DFT results

1. amorphous In-Ga-Zn-O (In:Ga:Zn = 4:1:1), O atom (bonded to 1 In, 1 Ga and 2 Zn at 1.94 to 2.11 Å), defect-free, quenched sample 6: r2SCAN (remark: such values missed their lab check; a learned potential made the glass; the sign means little, as η is near 1) ¹⁷O quadrupolar coupling constant C_Q 1.54 MHz, EFG asymmetry parameter η 0.92
2. h-BN [P63/mmc], Al on B's site next to N on B's site, at the measured lattice, charge +1, spin 1/2, about C1 symmetry, nucleus: N with 1 N at 1.38 Å and 2 B at 1.46 to 1.48 Å, 1.38 Å from the atom with the most spin: DD-PBE0 on HSE06 geometries ¹⁴N isotropic hyperfine coupling constant 2.19 MHz, dipolar hyperfine coupling T of ¹⁴N (A∥ = A_iso + 2T) 6.03 MHz, ¹⁴N nuclear quadrupole coupling constant 5.24 MHz, N↑ − N↓ in the atom's Voronoi cell 0.096 electrons
3. β-ZrF4(100), ligand transfer F* + BCl3 → Cl* + BFCl2, which hands Cl to a top Zr atom (originally bonded to 6 F; already with 1 Cl in place of as many F), 1.54 nm² cell: r2SCAN+rVV10 new chlorine–zirconium bond length in the product 2.33 Å
4. interstitial O near the interface of ZrO2/SiO2 on Si(001), 2.4 Å into the amorphous SiO2 from interface 3, the second interface of SiO2 with ZrO2, bonded to 2 Si at charge 0, bonded to 2 Si at charge -2: TASK (remark: one site in one model; shallow levels aren't counted) single stable charge state over the full range of E_F in the Si gap -2 e